Task: estimate the DFT (PBE) result for Cu9Ru3V4 [P-6m2, hexagonal].
Answer: maximum local spin moment 2.140 Bohr magnetons

Task: estimate the PBE+U result for CoF11NaZr2 [C2/m, monoclinic].
Answer: maximum local spin moment 2.820 Bohr magnetons

Task: estimate the SCAN result for MgMn2O4 [Fddd].
Answer: maximum local spin moment 3.649 Bohr magnetons

Q: What does PBE+U give for Ba3Mn10O17 [R-3m]?
A: The maximum local spin moment is 4.420 Bohr magnetons.

Task: estimate the PBE+U result for Na4AuFeO5 [Cmcm].
Answer: maximum local spin moment 4.200 Bohr magnetons

Q: What does PBE+U give for Ca3IrMnO6 [R-3c, rhombohedral]?
A: The maximum local spin moment is 4.500 Bohr magnetons.

Task: estimate the vdW-DF-cx result for Ta3VS10 [P4mm] (at 1 GPa) (remark: doubtful).
Answer: maximum local spin moment 0.555 Bohr magnetons

Task: estimate the r2SCAN meta-GGA result for NaMnP3O9 [P-6c2].
Answer: maximum local spin moment 4.610 Bohr magnetons